D024 TiPt₃ (+1% equibiaxial strain in (101̄0)) was studied in DFT (r2SCAN), where its mean density of states in a window of roughly ±0.4 eV centred on EF equals 0.511 states/eV per atom, its strain-induced change in total energy equals 4.133 meV/atom and its avg. in-plane stress (+ = tension) equals 4.338 GPa.
CuSiP₂ in Ima2, orthorhombic was studied in SG4, where its mean density of states in a window of roughly ±0.4 eV centred on EF equals 0.303 states/eV per atom.
ordered Ga₂Si₀.₇₅Ge₀.₂₅O in C2, monoclinic was studied in DFT-PBEsol, where its mean density of states in a window of roughly ±0.4 eV centred on EF equals 0.111 states/eV per atom.
Within PBEsol+SOC, intermetallic CePd₂Zn₃ in P6/mmm, hexagonal (same cell size and shape as CeFe₂Zn₃) is found to have a mean density of states in a window of roughly ±0.4 eV centred on EF of 1.520 states/eV per atom and a largest on-site spin moment of 0.029 μ_B.
Within DFT (LDA), platinum tin vanadium sulfide (PtSn₂V₂S₁₀) in P3̄m1, trigonal (remark: doubtful: the average over energy may be far from the value at the Fermi level itself, and can even change the other way) is found to have a mean density of states in a window of roughly ±0.4 eV centred on EF of 0.391 states/eV per atom.
Ti3GaN2 in P63/mmc was studied in hybrid DFT (HSE06), where its mean density of states in a window of roughly ±0.4 eV centred on EF equals 0.383 states/eV per atom.
Within HISS+SOC, hafnium molybdenum zirconium nitride (HfMoZr₄N₆) in Pm, monoclinic (+2.4% strain applied along the [001] axis) is found to have a mean density of states in a window of roughly ±0.4 eV centred on EF of 0.254 states/eV per atom.
Within DFT (LDA), W3PtS6Se2 in P3m1 is found to have a mean density of states in a window of roughly ±0.4 eV centred on EF of 0.371 states/eV per atom.
C₁₂H₁₂Br₂Cl₂AuN₂ in P1̄, triclinic (+2.4% [100] uniaxial strain, lateral dimensions fixed) was studied in r2SCAN+rVV10, where its mean density of states in a window of roughly ±0.4 eV centred on EF equals 0.091 states/eV per atom, its strain-induced change in total energy equals 0.414 meV/atom and its σ (uniaxial, tension positive) equals 0.432 GPa.
intermetallic RhCo₂Ir₉ in P4/mmm, tetragonal (same cell size and shape as RhCo₂Ni₉) was studied in DFT-PBEsol, where its mean density of states in a window of roughly ±0.4 eV centred on EF equals 0.858 states/eV per atom.
Within DFT (r2SCAN), intermetallic V₄MnMo₃ in P4/mmm, tetragonal (P4/mmm ordering, 33% unlike pairs) is found to have a mean density of states in a window of roughly ±0.4 eV centred on EF of 0.673 states/eV per atom and an E − E(Im3̄m ordering) of -3.826 meV/atom.
Within DFT (LDA), intermetallic TlInSn₂Bi₂ in Cm, monoclinic (remark: doubtful) is found to have a mean density of states in a window of roughly ±0.4 eV centred on EF of 0.477 states/eV per atom.
Within rev-vdW-DF2, ordered Zr₀.₇₅Ti₀.₂₅S₀.₅Se₁.₅ in C2/m, monoclinic is found to have a mean density of states in a window of roughly ±0.4 eV centred on EF of 0.203 states/eV per atom.
Within DFT (r2SCAN), intermetallic UAu₂Sn in R3̄m, rhombohedral is found to have a mean density of states in a window of roughly ±0.4 eV centred on EF of 0.646 states/eV per atom and a largest on-site spin moment of 2.412 μ_B.
Within DFT (LDA), barium iridium oxide (Ba₂Ir₃O₈) in C2/m, monoclinic is found to have a mean density of states in a window of roughly ±0.4 eV centred on EF of 0.483 states/eV per atom.
Within rev-vdW-DF2, Ta₂Sn₃S₃Se₇ in P3m1, trigonal is found to have a mean density of states in a window of roughly ±0.4 eV centred on EF of 0.316 states/eV per atom.